Q: What does PBEsol+DMFT give for CuAu-type NbIr?
A: The largest local d moment surviving at long times in the paramagnet is 0.103 Bohr magnetons, the maximum equal-time d-shell moment is 1.714 Bohr magnetons and the mass enhancement m*/m is 1.073.

Q: What does PBEsol+DMFT give for WCo4 in I4/m?
A: The largest local d moment surviving at long times in the paramagnet is 0.372 Bohr magnetons, the maximum equal-time d-shell moment is 1.495 Bohr magnetons and the mass enhancement m*/m is 1.624.

Task: estimate the PBEsol+DMFT result for a (100)-cut slab of Ta<sub>4</sub>WC<sub>5</sub> (~14 Å slab cut parallel to {211} of the cubic parent structure, with Nb occupying the outermost Ta sites).
Answer: largest local d moment surviving at long times in the paramagnet 0.133 Bohr magnetons, maximum equal-time d-shell moment 1.691 Bohr magnetons and mass enhancement m*/m 1.028

Q: What does PBEsol+DMFT give for CrAu<sub>2</sub> in I4/mmm?
A: The largest local d moment surviving at long times in the paramagnet is 4.363 Bohr magnetons and the maximum equal-time d-shell moment is 4.444 Bohr magnetons.

Task: estimate the PBEsol+DMFT result for the (100) surface of FeNi<sub>5</sub>Ga<sub>2</sub> in I4/mmm (3.7 Å thin film).
Answer: largest local d moment surviving at long times in the paramagnet 2.731 Bohr magnetons and maximum equal-time d-shell moment 2.877 Bohr magnetons

Task: estimate the PBEsol+DMFT result for a Ni dopant on a Pt site (site 1 of 4) in V<sub>2</sub>Pt<sub>9</sub>Ga in P4/mmm (5.56% Ni doping).
Answer: largest local d moment surviving at long times in the paramagnet 1.066 Bohr magnetons and maximum equal-time d-shell moment 2.067 Bohr magnetons

Task: estimate the PBEsol+DMFT result for a neutral La vacancy defect in BeLa<sub>3</sub>CrS<sub>7</sub> in P6<sub>3</sub> (24-atom host supercell) (remark: not the ground state).
Answer: largest local d moment surviving at long times in the paramagnet 3.042 Bohr magnetons and maximum equal-time d-shell moment 3.283 Bohr magnetons

Task: estimate the PBEsol+DMFT result for the (001) surface of LaCrF<sub>6</sub> in Fm-3m (12.6 Å thin film).
Answer: largest local d moment surviving at long times in the paramagnet 2.929 Bohr magnetons and maximum equal-time d-shell moment 3.010 Bohr magnetons

Task: estimate the PBEsol+DMFT result for a N dopant on an O site (next to 4 Cu) in Ag<sub>2</sub>Cu<sub>2</sub>O<sub>3</sub> in Fddd (1 of 12 replaced).
Answer: largest local d moment surviving at long times in the paramagnet 0.789 Bohr magnetons and maximum equal-time d-shell moment 0.939 Bohr magnetons

Task: estimate the PBEsol+DMFT result for the (11-20) surface of TaNb<sub>2</sub>VN<sub>4</sub> in P-6m2 (5.8 Å thin film).
Answer: largest local d moment surviving at long times in the paramagnet 0.679 Bohr magnetons, maximum equal-time d-shell moment 1.836 Bohr magnetons and mass enhancement m*/m 1.307

Q: What does PBEsol+DMFT give for a Cr dopant on a Ge site in CuAl2-type iron digermanide (1 of 16 replaced)?
A: The largest local d moment surviving at long times in the paramagnet is 2.884 Bohr magnetons and the maximum equal-time d-shell moment is 3.296 Bohr magnetons.

Task: estimate the PBEsol+DMFT result for Mg3HfMn2N6 in C2/m (remark: not the ground state).
Answer: largest local d moment surviving at long times in the paramagnet 2.994 Bohr magnetons and maximum equal-time d-shell moment 3.234 Bohr magnetons

Task: estimate the PBEsol+DMFT result for Mg<sub>5</sub>MnS<sub>6</sub> in C2/m.
Answer: largest local d moment surviving at long times in the paramagnet 4.794 Bohr magnetons and maximum equal-time d-shell moment 4.815 Bohr magnetons

Task: estimate the PBEsol+DMFT result for Zr<sub>4</sub>Co<sub>7</sub>Ge<sub>6</sub> in Im-3m.
Answer: largest local d moment surviving at long times in the paramagnet 0.175 Bohr magnetons and maximum equal-time d-shell moment 1.433 Bohr magnetons

Q: What does PBEsol+DMFT give for an Al dopant on a Co site in inverse Heusler Mn<sub>2</sub>CoGa in F-43m (1 of 8 replaced)?
A: The largest local d moment surviving at long times in the paramagnet is 2.648 Bohr magnetons and the maximum equal-time d-shell moment is 3.028 Bohr magnetons.

Q: What does PBEsol+DMFT give for a neutral Ti-on-Al antisite defect in Ti<sub>3</sub>Fe<sub>2</sub>Al in P4/mmm (24-atom host supercell)?
A: The largest local d moment surviving at long times in the paramagnet is 0.545 Bohr magnetons and the maximum equal-time d-shell moment is 1.704 Bohr magnetons.